Within DD-PBE0 on HSE06 geometries, the V_O–B_Si pair in zircon-type HfSiO₄ (charge 0, spin 1/2, about Cs symmetry, nucleus: Hf with 8 O at 2.12 to 2.29 Å, 6.58 Å from the atom with the most spin) is found to have a Voronoi spin population of the atom of 0.003 electrons.

Si_C in 3C-SiC [F4̄3m, #216] (3C polytype, charge +1, spin 1/2, about Cs symmetry, nucleus: C with 4 Si at 1.85 to 1.91 Å, 3.15 Å from the atom with the most spin, mean of 2 alike) was studied in r²SCAN on HSE06 geometries, where its Voronoi spin population of the atom equals 0.067 electrons.

The V_Si–Bi_Si pair in diamond cubic Si [Fd3̄m, #227] (charge +1, spin 1, about Cs symmetry, nucleus: Si with 4 Si at 2.36 Å, 5.92 Å from the atom with the most spin, mean of 2 alike) was studied in r²SCAN on HSE06 geometries (remark: the ground state is unsure), where its Voronoi spin population of the atom equals 0.017 electrons.

C on Ge's site next to S on Ge's site in diamond-cubic Ge [Fd-3m] (at the measured lattice, charge +1, spin 1/2, about C3v symmetry, nucleus: Ge with 4 Ge at 2.44 to 2.46 Å, 3.52 Å from the atom with the most spin, mean of 3 alike) was studied in r²SCAN on HSE06 geometries, where its Voronoi spin population of the atom equals 0.037 electrons.

Within DD-PBE0 on HSE06 geometries, the V_N–Sc_Al pair in wurtzite AlN [P6₃mc, #186] (charge -2, spin 1/2, about C1 symmetry, nucleus: Sc with 3 N at 2.13 to 2.18 Å, part of the defect and with the most spin) is found to have a Voronoi spin population of the atom of 0.356 electrons.

The Hᵢ–Y_Hf pair in hafnium oxide (HfO₂) [Pca2₁, #29] (charge +1, spin 1/2, about C1 symmetry, nucleus: Y with 8 O at 2.14 to 3.06 Å and 1 H at 2.75 Å, part of the defect, 2.39 Å from the atom with the most spin) was studied in PBEsol on HSE06 geometries (remark: the electron may be partly the host's own), where its Voronoi spin population of the atom equals -0.001 electrons.

Au_Zr in monoclinic ZrO₂ [P2₁/c, #14] (charge -2, spin 1/2, about C1 symmetry, nucleus: Au with 4 O at 2.06 to 2.22 Å, part of the defect and with the most spin) was studied in PBEsol on HSE06 geometries, where its Voronoi spin population of the atom equals 0.475 electrons.

Irᵢ in β-Si₃N₄ [P6₃/m, #176] (charge 0, spin 1/2, about C1 symmetry, nucleus: Ir with 3 N at 2.23 to 2.43 Å and 1 Si at 2.34 Å, part of the defect and with the most spin) was studied in hybrid DFT (HSE06), where its Voronoi spin population of the atom equals 0.801 electrons, its Ns↑ − Ns↓ in the atom's PAW sphere equals 0.148 electrons, its atomic p spin population ρp (PAW sphere) equals 0.004 electrons and its atomic d spin population ρd (PAW sphere) equals 0.714 electrons.

Within DD-PBE0 on HSE06 geometries, F on O's site next to N on O's site in cubic Y2O3 [Ia-3] (charge +1, spin 1/2, about C1 symmetry, nucleus: Y with 4 O at 2.16 to 2.30 Å, 1 N at 2.31 Å and 1 F at 2.53 Å, 2.31 Å from the atom with the most spin) is found to have a Voronoi spin population of the atom of -0.004 electrons.

Within DD-PBE0 on HSE06 geometries, the S_O–C_O pair in quartz (SiO₂) [P3₂21, #154] (charge +1, spin 1/2, about C1 symmetry, nucleus: Si with 3 O at 1.61 Å and 1 C at 1.86 Å, 1.86 Å from the atom with the most spin) is found to have a Voronoi spin population of the atom of 0.004 electrons.

The Hᵢ–Si_La pair in hexagonal La₂O₃ [P3̄m1, #164] (charge +1, spin 1/2, about C1 symmetry, nucleus: La with 7 O at 2.33 to 2.80 Å and 1 H at 2.79 Å, with the most spin) was studied in r²SCAN on HSE06 geometries (remark: this charge is never the stable one; probably depends on the cell's size), where its Voronoi spin population of the atom equals 0.148 electrons.

Cr_Ti in rutile (TiO₂) (charge +1, spin 1/2, about C1 symmetry, nucleus: Ti with 6 O at 1.92 to 2.00 Å, 2.96 Å from the atom with the most spin) was studied in r²SCAN on HSE06 geometries, where its Voronoi spin population of the atom equals 0.007 electrons.

Within r²SCAN on HSE06 geometries, Zr on Al's site next to Zr on Al's site in α-Al2O3 [R-3c] (charge -1, spin 1/2, about Ci symmetry, nucleus: Zr with 6 O at 2.07 to 2.23 Å, part of the defect and with the most spin, mean of 2 alike) is found to have a Voronoi spin population of the atom of 0.334 electrons.

Ru_C in diamond (C) (charge +1, spin 1/2, about D2d symmetry, nucleus: Ru with 12 C at 1.82 to 2.58 Å, part of the defect and with the most spin) was studied in PBEsol on HSE06 geometries (remark: another electronic state than HSE06's; not a gapped ground state in this method), where its Voronoi spin population of the atom equals 0.314 electrons.

Within hybrid DFT (HSE06), Taᵢ in cubic GaAs (charge +2, spin 3/2, about Td symmetry, nucleus: Ga with 4 As at 2.45 to 2.46 Å, 8.39 Å from the atom with the most spin, mean of 24 alike) is found to have a Voronoi spin population of the atom of 0.001 electrons and an atomic p spin population ρp (PAW sphere) of 0.001 electrons.

The Mn_Ga–Li_Ga pair in wurtzite GaN (charge +1, spin 1/2, about Cs symmetry, nucleus: Mn with 4 N at 1.72 to 1.83 Å, part of the defect and with the most spin) was studied in DD-PBE0 on HSE06 geometries (remark: the ground state is unsure; may not be the lowest state of this charge; may be spin-contaminated), where its Voronoi spin population of the atom equals 2.043 electrons.

The F_O–F_O pair in ZrSiO₄ [I4₁/amd, #141] (charge +1, spin 1/2, about C2 symmetry, nucleus: Zr with 6 O at 2.14 to 2.33 Å and 2 F at 2.32 Å, with the most spin) was studied in hybrid DFT (HSE06) (remark: this charge is never the stable one), where its Voronoi spin population of the atom equals 0.740 electrons, its Ns↑ − Ns↓ in the atom's PAW sphere equals 0.066 electrons, its atomic p spin population ρp (PAW sphere) equals -0.004 electrons, its atomic d spin population ρd (PAW sphere) equals 0.590 electrons and its atomic f spin population ρf (PAW sphere) equals 0.001 electrons.

Within r²SCAN on HSE06 geometries, the La_Hf–F_O pair in ordered Hf₀.₅Zr₀.₅O₂ [Pc, #7] (polar orthorhombic phase, Hf and Zr in alternate (001) planes, charge -1, spin 1/2, on the O site with 1 Hf and 2 Zr at a mean 2.11 Å, about C1 symmetry, nucleus: Hf with 7 O at 2.05 to 2.23 Å, 3.38 Å from the atom with the most spin) is found to have a Voronoi spin population of the atom of 0.019 electrons.

Within hybrid DFT (HSE06), the Al_Sn–Al_Sn pair in cassiterite (SnO₂) (charge 0, spin 1, about C1 symmetry, nucleus: Sn with 6 O at 2.05 to 2.21 Å, 2.21 Å from the atom with the most spin) is found to have a Voronoi spin population of the atom of -0.007 electrons, a Ns↑ − Ns↓ in the atom's PAW sphere of -0.004 electrons, an atomic p spin population ρp (PAW sphere) of -0.007 electrons, an atomic d spin population ρd (PAW sphere) of -0.002 electrons and an atomic f spin population ρf (PAW sphere) of 0.001 electrons.

Within hybrid DFT (HSE06), Ag_Si in zinc-blende Si₀.₅Ge₀.₅ (an ordered alloy, charge 0, spin 1/2, about Cs symmetry, nucleus: Ag with 4 Ge at 2.47 to 2.54 Å, part of the defect, 2.53 Å from the atom with the most spin) (remark: not the lowest state that a search found; not HSE06's ground state; may be spin-contaminated; sensitive to the k-mesh) is found to have a Voronoi spin population of the atom of 0.139 electrons, a Ns↑ − Ns↓ in the atom's PAW sphere of -0.002 electrons, an atomic p spin population ρp (PAW sphere) of 0.022 electrons and an atomic d spin population ρd (PAW sphere) of 0.030 electrons.